Compound & Space group & Case & Theory & Surface energy per unit area [J m-2] \\
\hline
Pd$_{5}$SbAs & P4/mmm, tetragonal & (100) facet, outermost layer half a layer of Pd$_{2}$Sb, subsurface Pd$_{3}$As & r2SCAN meta-GGA & 1.04 \\
monoclinic MnSb$_{2}$S$_{4}$ & - & (10$\bar{2}$) facet, outermost layer S, subsurface S, S and Sb & r²SCAN+rVV10 & 0.42 \\
Ca4Bi2O & I4/mmm & (001) surface, ending in Ca over Bi & r²SCAN+rVV10 & 0.52 \\
IrSrBa$_{2}$O$_{6}$ & C2/m, monoclinic & (20$\bar{1}$) facet, outermost layer half a layer of Sr, subsurface BaO$_{2}$ & r2SCAN meta-GGA & 1.05 \\
RhLaSi & P2$_{1}$3, cubic & (100) facet, outermost layer Si, subsurface La & r2SCAN meta-GGA & 1.46 \\
GdP5 & P21/m & (100) surface, ending in half a plane of Gd over 3 P, 2 P, 2 P, 3 P, 2 Gd and 3 P & r2SCAN meta-GGA & 0.71 \\
ReMnSr$_{2}$O$_{6}$ double perovskite & - & (010) facet, outermost layer O, subsurface O & r2SCAN meta-GGA & 0.91 \\
CuDyAs$_{2}$ & P4/nmm, tetragonal & (102) facet, outermost layer CuAs, subsurface Dy & r2SCAN meta-GGA & 0.93 \\
Rh$_{2}$SrO$_{6}$ & P$\bar{3}$1m, trigonal & (10$\bar{1}$1) facet, outermost layer 2 O, subsurface Rh & r2SCAN meta-GGA & 0.79 \\
NiAs-type SnAu & - & (10$\bar{1}$1) facet, outermost layer half a layer of Au, subsurface Sn & r2SCAN meta-GGA & 0.65 \\
PtCaP & Pmc2$_{1}$, orthorhombic & (010) facet, outermost layer P, subsurface Ca & r2SCAN meta-GGA & 1.38 \\
Sc2ZrN3 & Immm & (103) surface, ending in Sc2ZrN3 over Sc2ZrN3 & r2SCAN meta-GGA & 1.47 \\